| crystal | symmetry | theory | remark | highest-frequency Γ mode without LO–TO splitting [cm^-1] |
|---|---|---|---|---|
| rhombohedral Mg<sub>4</sub>ZnS<sub>4</sub>Se | R3m | SevenNet-0 (machine-learned potential) | without LO-TO splitting | 343 |
| orthorhombic Mo<sub>3</sub>Au<sub>5</sub> | Cmmm | PET-OMat-S (machine-learned potential) | without LO-TO splitting | 189 |
| Ba5AuZn4 | P4/mmm | PBEsol | without LO-TO splitting | 105 |
| YPd2Zn | R-3m | PET-OMAD-S (machine-learned potential) | without LO-TO splitting | 200 |
| rhombohedral Pd<sub>2</sub>NiIn<sub>4</sub> | R-3m | PBEsol | without LO-TO splitting | 208 |
| cubic KVN<sub>2</sub> | Fd-3m | LDA | without LO-TO splitting | 1131 |
| tetragonal Gd<sub>2</sub>Ag<sub>2</sub>In | P4/mbm | HSEsol | without LO-TO splitting | 166 |
| rhombohedral LaYSbP | R3m | PBEsol | without LO-TO splitting | 238 |
| triclinic C<sub>26</sub>H<sub>18</sub>Se<sub>2</sub> | P-1 | rVV10 | doubtful: the cell isn't fully relaxed; without LO-TO splitting | 3127 |
| tetragonal Os<sub>4</sub>IrCoSi<sub>2</sub> | P-4m2 | LDA | without LO-TO splitting | 281 |
| orthorhombic TlAuSe | Cmcm | BEEF-vdW | without LO-TO splitting | 205 |
| rhombohedral Sr<sub>3</sub>FeRuO<sub>8</sub> | R3m | PET-OMat-S (machine-learned potential) | without LO-TO splitting | 836 |